Computed values

Q: What does PBEsol give for dilute-limit Si incorporation in vanadium gallium carbide V4GaC3 [P63/mmc, #194]?
A: The solution energy of Si on the C site is 3.19 eV, the E_sol(Si_C) at the solubility limit is 3.57 eV and the volume change per Si atom substituting for C is 10.0 Å3.

Task: estimate the r2SCAN result for dilute-limit Si incorporation in zirconium tantalum carbide Zr2TaC3 [I4/mmm, #139].
Answer: solution energy of Si on the C site 1.70 eV, E_sol(Si_C) at the solubility limit 2.63 eV and volume change per Si atom substituting for C 11.3 Å3

Q: What does r2SCAN give for dilute-limit Si incorporation in titanium tantalum carbide TiTaC2 [R-3m, #166]?
A: The solution energy of Si on the C site is 2.96 eV, the E_sol(Si_C) at the solubility limit is 3.43 eV and the volume change per Si atom substituting for C is 10.5 Å3.